Calculated properties

compound; symmetry; system; theory; remark; result
cristobalite-type GeO2; P41212; point defect O_i; r2SCAN with HSE06 band edges; -; "number of unpaired electrons (q = +2) 2; number of unpaired electrons (q = +1) 1; number of unpaired electrons (q = 0) 0.00; number of unpaired electrons (q = -1) 1; number of unpaired electrons (q = -2) 0.00"
Bi3InMo2O12; C2/c; V on In's site; r2SCAN with HSE06 band edges; -; "number of unpaired electrons (q = +2) 0.00; number of unpaired electrons (q = +1) 1; number of unpaired electrons (q = 0) 2"
Ba2MgC6O6N6; R-3; point defect N_O; r2SCAN with HSE06 band edges; -; "number of unpaired electrons (q = +2) 1; number of unpaired electrons (q = +1) 0.00; number of unpaired electrons (q = 0) 1; number of unpaired electrons (q = -1) 0.00"
3R-WSe2; R3m; point defect Se_W; r2SCAN+rVV10 with HSE06 band edges; -; "number of unpaired electrons (q = +1) 1; number of unpaired electrons (q = 0) 0.00; number of unpaired electrons (q = -1) 1; number of unpaired electrons (q = -2) 0.00"
barium tin oxide Ba2Sn3O8; C2/m; point defect Ba_i; r2SCAN with HSE06 band edges; further charges may be stable; "number of unpaired electrons (q = +2) 0.00; number of unpaired electrons (q = +1) 1"
Si2(CN2)N2; Aea2; Ta on C's site; r2SCAN with HSE06 band edges; further charges may be stable; "number of unpaired electrons (q = +1) 0.00; number of unpaired electrons (q = 0) 1; number of unpaired electrons (q = -1) 0.00; number of unpaired electrons (q = -3) 0.00"
Tl3BS3; P21/m; point defect Tl_i; r2SCAN with HSE06 band edges; From another starting structure this defect rearranged the whole cell, so a lower form exists, its energies are upper limits, and its levels may be wrong; "number of unpaired electrons (q = +1) 0.00; number of unpaired electrons (q = 0) 1"
Cd2GeSiP4; I-4; point defect Sb_Ge; r2SCAN with HSE06 band edges; -; "number of unpaired electrons (q = +1) 0.00; number of unpaired electrons (q = 0) 1; number of unpaired electrons (q = -1) 0.00"
anorthite (CaAl2Si2O8); P-1; Li on Ca's site, site 2i at 0.19 0.08 0.08; r2SCAN with HSE06 band edges; further charges may be stable; "number of unpaired electrons (q = 0) 1; number of unpaired electrons (q = -1) 0.00"
copper phosphide CuP10; P-1; point defect Se_P, site 2i at 0.25 0.91 0.55; r2SCAN+rVV10 with HSE06 band edges; -; "number of unpaired electrons (q = +1) 0.00; number of unpaired electrons (q = 0) 1; number of unpaired electrons (q = -1) 0.00"
Sr5V3O12F; P63/m; F vacancy; r2SCAN with HSE06 band edges; further charges may be stable; "number of unpaired electrons (q = +1) 0.00; number of unpaired electrons (q = 0) 1"
CdZn4Se4S; Imm2; point defect Co_Zn, site 4d at 0 0.4 0.02; r2SCAN with HSE06 band edges; -; "number of unpaired electrons (q = +1) 4; number of unpaired electrons (q = 0) 3"
Mg3SeS2; Immm; point defect N_S; r2SCAN with HSE06 band edges; further charges may be stable; "number of unpaired electrons (q = 0) 1; number of unpaired electrons (q = -1) 0.00"
lithium tungsten oxide Li4WO5; P-1; point defect F_O, site 2i at 0.28 0.01 0.25; r2SCAN with HSE06 band edges; further charges may be stable; "number of unpaired electrons (q = +1) 0.00; number of unpaired electrons (q = 0) 1; number of unpaired electrons (q = -1) 0.00"
ZnGaON; Pca21; point defect Mg_Ga; r2SCAN with HSE06 band edges; further charges may be stable; "number of unpaired electrons (q = 0) 1; number of unpaired electrons (q = -1) 0.00"
wurtz-stannite Cu2CdSiSe4; -; point defect N_Se, site 2a at 0 0.29 0.16; r2SCAN with HSE06 band edges; further charges may be stable; "number of unpaired electrons (q = 0) 1; number of unpaired electrons (q = -1) 0.00"